harmonic transition-state theory on r2SCAN+rVV10//rev-vdW-DF2 predicts that the reaction cyclo[CCHCHCHCHCH]* → cyclo[CCCHCHCHCH]* + H* on Ir(100) (remark: the same calculation in rev-vdW-DF2 missed its lab check on barriers) has a log10 of the forward rate constant in s⁻¹ (200 °C) of 10.4, a log10 of the forward rate constant in s⁻¹ (300 °C) of 11.0, a log10 of the forward rate constant in s⁻¹ (400 °C) of 11.3 and a log10 of the backward rate constant in s⁻¹ (300 °C, per site at unit coverages) of 6.6.
harmonic transition-state theory on r2SCAN+rVV10//rev-vdW-DF2 gives the reaction Mo(CO)2(NO)* → Mo(CO)2* + NO* on Mo(110) (remark: the same calculation in rev-vdW-DF2 missed its lab check on barriers; the barrier may be far too high, as the path may not begin at the reactant's lowest pose; no saddle, as the path falls straight to the products) a log10 of the forward rate constant in s⁻¹ (200 °C) of 5.7, a log10 of the forward rate constant in s⁻¹ (300 °C) of 6.9, a log10 of the forward rate constant in s⁻¹ (400 °C) of 7.7 and a log10 of the backward rate constant in s⁻¹ (300 °C, per site at unit coverages) of 7.2.